{"formula": "TiB", "sg": "Pnma", "case": "r2SCAN structure, axes b < c < a", "xc": "r²SCAN", "ballistic conductance per unit area across the (001) plane [×10¹⁵ S/m²]": 0.557, "ballistic conductance per unit area across the (100) plane [×10¹⁵ S/m²]": 0.510, "ballistic conductance per unit area across the (010) plane [×10¹⁵ S/m²]": 1.02, "ballistic conductance per unit area across the (110) plane [×10¹⁵ S/m²]": 0.941, "ballistic conductance per unit area across the (101) plane [×10¹⁵ S/m²]": 0.532, "ballistic conductance per unit area across the (011) plane [×10¹⁵ S/m²]": 0.896}
{"formula": "perovskite phase of BaTiO3", "case": "(111) epitaxial film at a biaxial misfit strain of -2%, R3m phase, pseudocubic axes chosen so that a ≤ b ≤ c", "xc": "GGA-PBEsol", "remark": "not checked against measurements", "lattice parameter a [Å]": 3.950, "length of lattice vector b [Å]": 3.950, "lattice parameter c [Å]": 3.950, "formula-unit volume [Å³]": 61.61, "mean octahedron–anion–octahedron bond angle [degrees]": 173.7, "largest absolute difference between a cell angle and 90° [degrees]": 1.2}
{"formula": "reaction SiClN(C(CH3)(NCH3))(CH3)* → Me-amd* + SiCl* on Sc/Si-terminated ScSi(010) (axes c < a < b)", "case": "Me-amd: N,N'-dimethylacetamidinate", "xc": "rev-vdW-DF2", "remark": "this method missed its lab check; the program warned about an electronic state; the barrier may be far too high, as the path may not begin at the reactant's lowest pose; no saddle was found on the path; further bonds break past the saddle", "energy of the highest point on the proposed path relative to the adsorbed reactant [eV]": 0.70}
{"formula": "Hf0.5Zr0.5O2 in the tetragonal P42/nmc phase with 6.25% yttrium and 6.25% tantalum substitution on the cation sublattice", "case": "relaxed lattice parameters and positions (zero stress), one Hf14Zr14Y2Ta2O64 SQS, no configurational averaging", "xc": "r²SCAN+rVV10", "mass density [g/cm^3]": 8.266, "effective polar phonon wavenumber [1/cm]": 188}